Simulation summary

clean (100)-oriented TiN surface, reaction InCp → C5H4In* + H* (by C-H scission, with the H going to the surface's N; InCp = (cyclopentadienyl)indium), 1.16 nm² cell; r2SCAN+rVV10 (remark: its electronic state is in doubt); H–N bond length of the newly formed bond in the product: 1.04 angstrom
a-Si<sub>3</sub>N<sub>4</sub> with an areal density of 4.3 per nm² for NH<sub>2</sub> and 4.3 per nm² for NH, reaction MeSO3H → O3SMe* + H* (by O-H scission, opening one of the surface's Si-N bonds; MeSO3H = methanesulfonic acid), 1.16 nm² cell; r2SCAN+rVV10 (remark: its edge-sharing tetrahedra may be unusually reactive; one patch of a glass that a learned potential made; the slab has a lower form); H–N bond length of the newly formed bond in the product: 1.01 angstrom; O–Si bond length of the newly formed bond in the product: 1.73 angstrom